SeS₃ (P1, #1)
functional: OFR2
remark: doubtful: it includes the strain energy of another functional's geometry
alloy formation energy referenced to the C2221 phases of sulfur and selenium: 16.16 meV atom⁻¹